Crystal & Space group & System & Functional & Remark & Result \\
\hline
W$_3$CrO$_{12}$ & Cm & at 15 GPa & DFT (r2SCAN) & - & cell parameter a 10.34 Å; b-axis lattice constant 10.38 Å; c lattice constant 3.780 Å; crystal density 6.516 g/cm3; mean nearest-neighbor separation 1.746 Å; shortest O–neighbor distance in the first coordination shell 1.593 Å \\
CaB4O7 & Cmcm & +2.4% biaxial strain in the (001) plane & DD-r2SCANH & - & computed min. direct gap 10.42 eV \\
Ir$_3$Au & I4/mmm & - & DFT (PBEsol) & - & lowest optical phonon frequency at Γ (imaginary shown as negative) 130.7 cm-1 \\
Ti$_3$V$_2$Mn$_3$ & Immm & - & SOGGA & - & electronic density of states near the Fermi level (within about 0.2 eV) 0.939 states/eV per atom \\
CsLuCl2Br2 & R3m & at 2 GPa & DFT (r2SCAN) & - & computed min. direct gap 4.941 eV \\
Au$_6$Al & R$\bar{3}$ & - & EAM (force field) & doubtful: it relaxed to a cell whose proportions differ from the given one's by over 8% & lowest optical phonon frequency at Γ (imaginary shown as negative) 25.75 cm-1 \\
Zn$_2$HfZrN$_4$ & P2/m & - & DFT (PBEsol) & - & E$_f$ -0.94 eV/atom \\
zircon-type lutetium orthovanadate & - & [110] axis strained uniaxially by +0.5% & DFT (PBEsol) & doubtful & harmonic mean of the directional hole effective masses 6.768 m_e \\
trigonal BaFeO6Se & P312 & - & M08-SO & - & total magnetic moment per atom 0.22 Bohr magnetons per atom \\
MoPt$_3$ & Pm$\bar{3}$m & -1.5% (001) biaxial strain & AM05 & - & electronic density of states near the Fermi level (within about 0.2 eV) 1.490 states/eV per atom; maximum atom-resolved spin moment 0.000 μ_B \\
BeCdSe2 & I-42d & - & DFT-LDA & - & harmonic mean of the directional hole effective masses 0.351 m_e \\
SrAgIn & P$\bar{6}$2m & - & DFT (PBEsol) & - & elastic stiffness constant C$_{33}$ 70.67 GPa; elastic stiffness constant C$_{44}$ 29.84 GPa; isotropic Poisson ratio (VRH) 0.282; longitudinal sound velocity v$_l$ (polycrystalline) 3.403 km s⁻¹; aggregate shear-wave velocity V$_S$ 1.875 km s⁻¹; θ$_D$^el 209.7 K \\
Ca2BiInS5 & Cmc21 & - & optB88-vdW & - & computed band gap 1.55 eV \\
SrCa$_3$Pt$_2$Pd & R$\bar{3}$m & R$\bar{3}$m site ordering, fraction of unlike pairs = 25% & HISS & - & computed band gap 0.00 eV \\
Al$_3$BN$_2$P$_2$ & P3m1 & - & SevenNet-l3i5 (machine-learned potential) & - & compression modulus 129 GPa \\
Ca$_2$CrO$_3$Br & P4/nmm & - & PBEsol+DMFT & not the ground state & largest long-lived d-shell local moment in the paramagnetic state 2.867 μ_B; largest instantaneous d-electron local moment 3.017 μ_B \\
Ti$_2$Ir$_2$CoCuAl$_2$ & P$\bar{4}$m2 & parallel spin alignment & DFT-LDA & - & total magnetic moment per atom 0.14 Bohr magnetons per atom \\
C$_{30}$H$_{20}$ & P$\bar{1}$ & - & HSE06+D3 & - & computed min. direct gap 2.162 eV \\
VCo$_3$ & Pm$\bar{3}$m & +0.8% (001) biaxial strain & DFT (r2SCAN) & - & computed band gap 0.00 eV \\
Y$_2$Pt$_6$Al & C2/m & -0.75% (001) biaxial strain & DFT (PBEsol) & - & computed band gap 0.00 eV \\
SnPtS$_4$ & P$\bar{4}$m2 & - & hybrid DFT (HSE06) & - & atomic volume 21.9 A^3/atom \\
Cd$_4$SSe$_2$Te & P2/m & - & PET-OMAD-S (machine-learned potential) & - & E$_f$ -0.40 eV/atom \\
Pt2Au3 & R-3m & at 2 GPa & EAM (force field) & - & atomic volume 17.2 A^3/atom \\
Mg$_3$Zn$_3$S$_4$Se$_2$ & P3m1 & [1$\bar{1}$00] axis strained uniaxially by +2% & PET-MAD-S 1.6 (machine-learned potential) & - & E$_{strain}$ 1.876 meV atom⁻¹; uniaxial stress σ (positive in tension) 1.380 GPa \\
RuRh$_4$Ni$_5$ & P3m1 & +0.75% (0001) biaxial strain & PET-OMat-S (machine-learned potential) & - & atomic volume 12.8 A^3/atom \\
CaMgCu$_2$As$_2$ & P$\bar{3}$m1 & - & MACE-MPA-0 (machine-learned potential) & - & E$_f$ -0.56 eV/atom \\
MnCu$_5$ & Cmmm & - & PET-OMat-S (machine-learned potential) & - & lowest optical phonon frequency at Γ (imaginary shown as negative) 145.0 cm-1 \\
Mg2Hg3Te5 & I-4m2 & -0.8% biaxial strain in the (001) plane & SevenNet-0 (machine-learned potential) & - & atomic volume 35.8 A^3/atom \\
CuRuBr$_6$ & C2/m & - & rev-vdW-DF2 & doubtful & E$_f$ -0.49 eV/atom \\
brownmillerite barium indate & - & [010] axis strained uniaxially by +2% & DFT (r2SCAN) & - & E$_{strain}$ 1.928 meV atom⁻¹; uniaxial stress σ (positive in tension) 1.978 GPa \\
KYbBr3 & Pm-3m & - & hybrid DFT (HSE06) & - & atomic volume 35.9 A^3/atom \\
NaSrPbNbO$_6$ & F$\bar{4}$3m & - & DFT (PBEsol) & - & atomic volume 13.7 A^3/atom \\